Computed values

## CaCdPb (P-62m, No. 189), scandium incorporated on the calcium sublattice, Sc doping level: 16.7%
DFT-LDA results
density of states within about 0.4 eV of the Fermi energy: 0.303 states/eV per atom

## HfVN2 (P-6m2)
DFT (PBEsol) results
density of states within about 0.4 eV of the Fermi energy: 0.602 states/eV per atom

## ordered Mg$_{0.5}$Zn$_{0.5}$Hf$_{2}$N$_{3}$I (I4/mmm, No. 139)
rev-vdW-DF2 results
remark: doubtful
density of states within about 0.4 eV of the Fermi energy: 0.205 states/eV per atom

## HfWTi2O8 (Cmm2), neutral Hf-on-Ti antisite (site 1 of 2), 24-atom cell
DFT (PBEsol) results
density of states within about 0.4 eV of the Fermi energy: 0.395 states/eV per atom
spin polarisation of the electronic states near the Fermi level: 28.37 %
net spin magnetization integrated over the cell: 1.897 μ_B
largest local magnetic moment (spin contribution): 0.618 μ_B

## TiSSe (P3m1, No. 156)
DFT-LDA results
density of states within about 0.4 eV of the Fermi energy: 0.294 states/eV per atom

## NbSi$_{6}$C$_{7}$ (R3m, No. 160), phosphorus incorporated on the silicon sublattice (site 5 of 6), P doping level: 4.17%
DFT (PBE) results
density of states within about 0.4 eV of the Fermi energy: 0.172 states/eV per atom

## TiSnSe$_{4}$ (P-3m1, No. 164), neutral vacant selenium site (next to 3 Ti), calculated in a cell of 24 atoms
rSCAN results
density of states within about 0.4 eV of the Fermi energy: 0.348 states/eV per atom

## PtCuAl$_{4}$ (I422, No. 97), cadmium incorporated on the aluminum sublattice, 1 in every 16 substituted
DFT (PBE) results
density of states within about 0.4 eV of the Fermi energy: 0.373 states/eV per atom